DFT results

compound & space group & case & method & remark & result \\
\hline
migration of Cu atoms through the bulk rhodium lattice & - & - & RPBE & the same calculation in r2SCAN missed its lab check & Q = E$_{f}$ + E$_{m}$ (E$_{f}$ = 0 if no defect must form) 3.21 eV \\
beta-Ga$_{2}$O$_{3}$ & C2/m, no. 12 & W at the Ga position, charge 0, spin 3/2, on the Ga site with 6 O at a mean 2.00 Å, about Cs symmetry, nucleus: O with 2 Ga at 1.82 Å and 1 W at 2.07 Å, 2.07 Å from the atom with the most spin & r²SCAN on HSE06 geometries & - & oxygen-17 quadrupole coupling constant (QCC) 5.90 MHz; integrated spin magnetization in the atom's Voronoi volume 0.111 electrons \\
α-cristobalite SiO2(101) with 4.9 single silanols per nm² & - & etch step (*O)3SiF + HF(g) + H2O(g) → (*O)2SiF2 + *OH + H2O(g) (HF breaking the Si-O back bond, with H2O as the proton's relay; biaxially strained by -4%), 1.50 nm² cell & HSE06-D3(BJ)//r²SCAN+rVV10 with a ωB97M-V cluster correction & not checked against measurements; a better way to the gas may need less & E$_{des}$ of the gaseous product 0.35 eV \\
HI* + O* -> OH* + I* step on the Cu(111) slab & - & - & harmonic transition-state theory on RPBE//rev-vdW-DF2 & probably too high; no saddle, as the path falls straight to the products & log₁₀(k$_{1}$/s⁻¹), forward step, per site with θ = 1 for each adsorbed reactant, T = 200 °C 13.0; log₁₀(k$_{1}$/s⁻¹), forward step, per site with θ = 1 for each adsorbed reactant, T = 300 °C 13.1; log₁₀(k$_{1}$/s⁻¹), forward step, per site with θ = 1 for each adsorbed reactant, T = 400 °C 13.1 \\
the aqueous cleavage of the Si-O bond of Si(OH)3-OB(OH)2 (a cluster model of borosilicate glass) by H2PO4⁻ & - & 3 further explicit waters, etchant at 1 mol/L, associative path & PBE0-D3(BJ)/SMD//B3LYP-D4 & this method missed its lab check; the change with temperature is unreliable & common logarithm of the transition-state theory (TST) rate per bond per second in 1 molar etchant at 80 °C 4.3; common logarithm of the transition-state theory (TST) rate per bond per second in 1 molar etchant at 160 °C 3.9 \\
amorphous mixed oxide of indium, gallium and zinc in the atomic proportions 10:1:1 & - & O atom (of a hydroxyl; neighbours Zn at 1.93 Å (which has 5 O), In at 2.08 Å (6 O); H at 0.996 Å; 1.0 Å from the defect) at interstitial H (charge +1; as a hydroxyl; nearest metals In at 2.6 Å, In at 2.6 Å, Zn at 2.7 Å, In at 2.8 Å and In at 3.3 Å) & r²SCAN with a full core hole & such values missed their lab check; a learned potential made the glass & chemical shift of the O K absorption edge onset vs. the same atom with the defect absent 2.08 eV; O K-edge XANES centroid shift (same atom, with defect minus without) 1.58 eV \\
B+Gd co-substituted rocksalt AlN (cation-site fractions: 4.17% B, 4.17% Gd) & - & zero external stress, random alloy modelled by one Al$_{44}$B$_{2}$Gd$_{2}$N$_{48}$ SQS & LDA & not checked against measurements & a lattice parameter 4.074 angstrom \\
isolated Zn adatom on Al(111) at an A step (square microfacet) & - & - & transition-state theory on RPBE with r²SCAN+rVV10's prefactor & the same calculation in r2SCAN+rVV10 missed its lab check on barriers; only a scale, as the barrier is under 3 kT & jump rate per path over the step edge to the lower terrace at 250 °C 2.1e+11 s⁻¹; jump rate per path over the step edge to the lower terrace at 400 °C 3.5e+11 s⁻¹ \\
amorphous oxide of Ga and Zn in the atomic ratio 1:1 & - & O atom (neighbours Ga at 1.83 Å (which has 4 O), Ga at 1.87 Å (4 O), Zn at 2.07 Å (4 O)), quenched structure 6, no defects, broadening of 1 eV, energy axis shifted so the ZnO peak matches experiment & r²SCAN with half a core hole & not checked against measurements; a learned potential made the glass & O K-edge XAS cross section at the maximum of the sole peak 1.45 Mb \\
Mn diffusion along the Σ5 (310)[001] symmetric tilt grain boundary in fcc Ir & - & - & PBEsol & the same calculation in r2SCAN missed its lab check; may depend on the cell's width & activation energy for diffusion along [001] (including any defect formation energy) 1.93 eV; activation energy difference relative to bulk diffusion, along the easiest direction -2.61 eV; Q$_{gb}$,min − Q$_{bulk}$ + E$_{seg}$ -2.53 eV \\
vacancy on an O site with F incorporated, near the interface of Al$_{2}$O$_{3}$ on GaAs(001) with As termination & - & a-Al$_{2}$O$_{3}$ region, 1.8 Å from interface 1 (top face of As-terminated GaAs(001) facing Al$_{2}$O$_{3}$) & r2SCAN & one site in one model; includes a wider rearrangement of the stack; its depth differs with its charge; not checked against measurements & energy released on binding a free F atom, with the defect in charge state -1 both before and after 6.49 eV; E$_{b}$ vs. free F atom (E$_{F}$ = E$_{v}$ + E$_{g}$/2 in GaAs, > 0 if bound) 5.68 eV; binding energy with respect to free atomic fluorine for a Fermi level at the GaAs conduction-band edge (positive means favourable) 6.11 eV \\
bilayer of α-In2Se3-type Ga2Te3 (fourfold side up) on α-In2Se3-type Ga2Te3 (fourfold side down) in AbBcA BcAaB stacking & - & stacking listed bottom to top, anions in uppercase & rev-vdW-DF2 & not checked against measurements; rough, as the gap is nearly or fully closed; a layer's own planes slip at some shifts, so it may keep its form only by symmetry; sensitive to the choice of valence shells & d$_{int}$ (distance between the layers' facing atomic planes) 2.994 angstrom \\